Simulation summary

According to DFT (PBEsol), hafnium titanium silicide (HfTi3Si4) (Pmmm) has an average DOS within approximately ±0.4 eV of the Fermi level of 0.560 states/eV per atom.
According to r2SCAN meta-GGA, GeSi3 (R-3) has an average DOS within approximately ±0.4 eV of the Fermi level of 0.100 states/eV per atom.
At the DFT (PBE) level, a Hf substitutional on Zr (site 2 of 3) in zirconium tungsten molybdenum nitride (Zr3WMo2N6) (R3) (16.7% Hf substitution) shows an average DOS within approximately ±0.4 eV of the Fermi level of 0.257 states/eV per atom.
At the r2SCAN meta-GGA level, a P substitutional on Se in Mn2SSe (C2/m) (+3.6% equibiaxial strain in (11-20) ∥ cubic {110}, replacing 1 in every 9) (remark: not the ground state) shows an average DOS within approximately ±0.4 eV of the Fermi level of 0.319 states/eV per atom, a degree of spin polarisation around E_F of 17.49 %, a total spin moment m_s of the cell of 85.25 μB and a largest atomic spin magnetic moment of 4.245 μB.
According to DFT (PBE), rhodium has an average DOS within approximately ±0.4 eV of the Fermi level of 1.348 states/eV per atom.
According to MS2, a neutral Ru-on-Pt antisite defect in Ru2Pt intermetallic (R32) (supercell of 24 atoms) has an average DOS within approximately ±0.4 eV of the Fermi level of 1.069 states/eV per atom.
According to PW91, Ta4Zn5 intermetallic (I4/mmm) has an average DOS within approximately ±0.4 eV of the Fermi level of 0.501 states/eV per atom.
According to DFT-LDA, aluminum has an average DOS within approximately ±0.4 eV of the Fermi level of 0.407 states/eV per atom.
According to DFT (PBEsol), L12 Au3Pt has an average DOS within approximately ±0.4 eV of the Fermi level of 0.444 states/eV per atom, a G_H of 26.59 GPa, a Young's modulus E in the Hill approximation of 76.43 GPa, an enthalpy of mixing ΔH_mix with respect to pure Fm-3m platinum and Fm-3m gold of 37.18 meV atom⁻¹, a ν (Hill average) of 0.437 and an aggregate compressional wave velocity V_P of 3.459 km s⁻¹.
According to PBEsol+D3(BJ), TlAlPSb (P3m1) has an average DOS within approximately ±0.4 eV of the Fermi level of 0.211 states/eV per atom.
At the DFT-LDA level, tin germanide (SnGe3) (P-4m2) shows an average DOS within approximately ±0.4 eV of the Fermi level of 0.068 states/eV per atom.
According to rVV10, a neutral missing Te atom (site 4 of 4) in zirconium molybdenum telluride (ZrMoTe4) (P21/m) (supercell of 24 atoms) has an average DOS within approximately ±0.4 eV of the Fermi level of 0.506 states/eV per atom.
At the DFT (PBEsol) level, titanium tantalum silicide (TiTaSi4) (F222) shows an average DOS within approximately ±0.4 eV of the Fermi level of 0.275 states/eV per atom.
According to r2SCAN+D3(BJ), Se substituting for Te in C2As2Te (P-3m1) (1 in 7) has an average DOS within approximately ±0.4 eV of the Fermi level of 0.234 states/eV per atom.
At the DFT (PBEsol) level, a neutral Ge-on-Si antisite defect (next to 3 C) in Si5C4Ge (Cm) (supercell of 30 atoms) (remark: doubtful: it relaxed to a cell whose proportions differ from the given one's by over 8%) shows an average DOS within approximately ±0.4 eV of the Fermi level of 0.092 states/eV per atom.
At the DFT-LDA level, a neutral Mg-on-Sn antisite defect in MgCu4Sn intermetallic (F-43m) (supercell of 24 atoms) shows an average DOS within approximately ±0.4 eV of the Fermi level of 0.329 states/eV per atom.
According to PBEsol+D3(BJ), β-brass (ZnCu) has an average DOS within approximately ±0.4 eV of the Fermi level of 0.241 states/eV per atom.
At the vdW-DF-cx level, an Al substitutional on Si (5-fold site) in thorium cobalt silicide (ThCoSi3) (I4mm) (site fraction 1/15) shows an average DOS within approximately ±0.4 eV of the Fermi level of 0.400 states/eV per atom.
According to r2SCAN meta-GGA, a neutral missing B atom (site 1 of 3) in hP12-tungsten diboride (P63/mmc) (supercell of 48 atoms) has an average DOS within approximately ±0.4 eV of the Fermi level of 0.286 states/eV per atom.
According to DFT-LDA, TaMoSe4 (Pmmn) (remark: doubtful) has an average DOS within approximately ±0.4 eV of the Fermi level of 0.483 states/eV per atom.
According to DFT (PBE), Fe3Co (R-3m) has an average DOS within approximately ±0.4 eV of the Fermi level of 0.715 states/eV per atom, a degree of spin polarisation around E_F of -10.01 % and a largest atomic spin magnetic moment of 2.500 μB.
At the DFT (PBE) level, Pd8PI (P-4) shows an average DOS within approximately ±0.4 eV of the Fermi level of 0.530 states/eV per atom.
According to rSCAN, Ni2CoSi3Ge3 (Imm2) has an average DOS within approximately ±0.4 eV of the Fermi level of 0.242 states/eV per atom.
According to DFT (PBE), RuNiAgAl2 intermetallic (I4mm) has an average DOS within approximately ±0.4 eV of the Fermi level of 0.520 states/eV per atom.